DFT results

The Zn(Ga) defect in B₂GaInNb₄ in P6̄m2, no. 187 (1 out of 4) was studied in HISS, where its density of states N(E) averaged over approximately EF ± 0.4 eV equals 0.218 states/eV per atom.
Within HISS, Be substituting for Ge in Hf2Ge in I4/mcm (12.5% Be) is found to have a density of states N(E) averaged over approximately EF ± 0.4 eV of 0.383 states/eV per atom.
The neutral V(Al) defect (site 2 of 3) in Al₃PtY₄ in Pmm2, no. 25 (calculated in a cell of 32 atoms) was studied in HSE, where its density of states N(E) averaged over approximately EF ± 0.4 eV equals 0.675 states/eV per atom.
Mo₂S₅Te₃V₂ in P3m1, no. 156 was studied in rVV10, where its density of states N(E) averaged over approximately EF ± 0.4 eV equals 0.436 states/eV per atom, its spin polarization near the Fermi level equals -19.93 % and its largest single-site spin moment (m_max) equals 0.724 Bohr magnetons.
Within HSE, the Cd(Al) defect (14-fold site) in Al₃Ni₂Pt in P4/mmm, no. 123 (1 out of 12) is found to have a density of states N(E) averaged over approximately EF ± 0.4 eV of 0.282 states/eV per atom.
Within PBEsol+D3(BJ), the Ga(Ge) defect in Ge₂Mg₆Sr in P4/mmm, no. 123 (1 out of 8) is found to have a density of states N(E) averaged over approximately EF ± 0.4 eV of 0.351 states/eV per atom.
The P(N) defect in In₂NZr₆ in Fm3̄m, no. 225 (1 out of 4) was studied in r2SCAN+D3(BJ)-ATM, where its density of states N(E) averaged over approximately EF ± 0.4 eV equals 0.896 states/eV per atom.
Within HISS, a neutral Cl vacancy (1-fold site) in K2NbCl6 in P4/mnc (36-atom cell) is found to have a density of states N(E) averaged over approximately EF ± 0.4 eV of 0.307 states/eV per atom.
Within rev-vdW-DF2, Ni6CuAgSnPb11 in Pm is found to have a density of states N(E) averaged over approximately EF ± 0.4 eV of 0.517 states/eV per atom.
The Mn(Co) defect in CoSi in P2₁/c, no. 14 (1 out of 16) was studied in r²SCAN, where its density of states N(E) averaged over approximately EF ± 0.4 eV equals 0.251 states/eV per atom, its spin polarization near the Fermi level equals -20.66 %, its cell spin magnetic moment equals 1.698 Bohr magnetons and its largest single-site spin moment (m_max) equals 1.037 Bohr magnetons.
Within HSE, the neutral V(Al) defect in Al₂GaLa₅ in I4/mcm, no. 140 (calculated in a cell of 32 atoms) is found to have a density of states N(E) averaged over approximately EF ± 0.4 eV of 0.852 states/eV per atom.
Fe7Co5PdNi in P4mm was studied in r²SCAN, where its density of states N(E) averaged over approximately EF ± 0.4 eV equals 0.635 states/eV per atom, its spin polarization near the Fermi level equals -59.85 %, its Hill-averaged shear modulus GH equals 80.90 GPa, its Hill Young's modulus EH equals 212.6 GPa, its C11 equals 253.2 GPa and its C12 equals 150.1 GPa.
Within AM05, C₃HfTa₂V in P1, no. 1 is found to have a density of states N(E) averaged over approximately EF ± 0.4 eV of 0.408 states/eV per atom.
Within mBEEF, the Pb(Ga) defect (next to 6 Ga and 6 Ta) in C₂Ga₂MoTa₃ in P3m1, no. 156 (1 out of 8) is found to have a density of states N(E) averaged over approximately EF ± 0.4 eV of 0.420 states/eV per atom.
Within r²SCAN, Ag₆Al₂La in P4/mmm, no. 123 is found to have a density of states N(E) averaged over approximately EF ± 0.4 eV of 0.404 states/eV per atom.
Within GGA-PBEsol, the P(Ge) defect (next to 4 Ge) in Ge₃Sn in R3m, no. 160 (16.7% P doping) is found to have a density of states N(E) averaged over approximately EF ± 0.4 eV of 0.192 states/eV per atom.
A neutral Mg vacancy in MgPd2Ga in P63/mmc (32-atom cell) was studied in TM, where its density of states N(E) averaged over approximately EF ± 0.4 eV equals 0.397 states/eV per atom.
Ba2MgAl3Ge4 in P-4m2 was studied in GGA-PBEsol, where its density of states N(E) averaged over approximately EF ± 0.4 eV equals 0.300 states/eV per atom.
Within r2SCAN+SOC, the N(S) defect (site 2 of 2) in Ca₂S₆Y₃ in C2/m, no. 12 (1 out of 18) is found to have a density of states N(E) averaged over approximately EF ± 0.4 eV of 0.193 states/eV per atom.
Within r2SCAN+rVV10, Au substituting for Co in VIrCoGa in F-43m (1 in 8) is found to have a density of states N(E) averaged over approximately EF ± 0.4 eV of 0.484 states/eV per atom, a spin polarization near the Fermi level of 61.94 %, a cell spin magnetic moment of 17.59 Bohr magnetons and a largest single-site spin moment (m_max) of 1.698 Bohr magnetons.
ScHfN2 in R-3m was studied in GGA-PBEsol, where its density of states N(E) averaged over approximately EF ± 0.4 eV equals 0.210 states/eV per atom.
The neutral Al(Cu) defect in Al₆Ba₂CuPd in R3̄m, no. 166 (calculated in a cell of 40 atoms) was studied in TPSS, where its density of states N(E) averaged over approximately EF ± 0.4 eV equals 0.314 states/eV per atom.
Within rev-vdW-DF2, CrS₇Sb₃Se in R3m, no. 160 is found to have a density of states N(E) averaged over approximately EF ± 0.4 eV of 0.308 states/eV per atom, a spin polarization near the Fermi level of -7.58 %, a largest single-site spin moment (m_max) of 2.097 Bohr magnetons and an excess enthalpy over a mechanical mixture of R3̄m CrSb₃S₈ and R3̄m CrSb₃Se₈ of 1.299 meV/atom.
Within MS-PBEl, the Sc(Ti) defect in 211 MAX phase AlCTi₂ (6.25% Sc doping) is found to have a density of states N(E) averaged over approximately EF ± 0.4 eV of 0.388 states/eV per atom.
The Bi(Sb) defect in Ni₃Sb in Pm3̄n, no. 223 (1 out of 8) was studied in AM05, where its density of states N(E) averaged over approximately EF ± 0.4 eV equals 1.182 states/eV per atom.
Within HSE, the Al(Ta) defect in cubic CTa (6.25% Al doping) is found to have a density of states N(E) averaged over approximately EF ± 0.4 eV of 0.276 states/eV per atom.
Co₅Mn₆Ni in Immm, no. 71 was studied in HISS, where its density of states N(E) averaged over approximately EF ± 0.4 eV equals 0.503 states/eV per atom, its spin polarization near the Fermi level equals -65.64 % and its largest single-site spin moment (m_max) equals 3.758 Bohr magnetons.
The neutral V(Ga) defect (5-fold site) in Ga₆RhSr in P4/mmm, no. 123 (calculated in a cell of 32 atoms) was studied in r²SCAN, where its density of states N(E) averaged over approximately EF ± 0.4 eV equals 0.373 states/eV per atom.
Within MS1, C₃N₂Ti₈ in C2/m, no. 12 is found to have a density of states N(E) averaged over approximately EF ± 0.4 eV of 0.456 states/eV per atom.
The neutral V(Sc) defect (4-fold site) in S₃Sc₄ in Cmmm, no. 65 (calculated in a cell of 28 atoms) was studied in HISS, where its density of states N(E) averaged over approximately EF ± 0.4 eV equals 0.401 states/eV per atom.
IrRh₈ in I4/mmm, no. 139 was studied in TM, where its density of states N(E) averaged over approximately EF ± 0.4 eV equals 1.315 states/eV per atom.
Within GGA-PBEsol, Hf12In3Ga in P4/mmm is found to have a density of states N(E) averaged over approximately EF ± 0.4 eV of 0.796 states/eV per atom.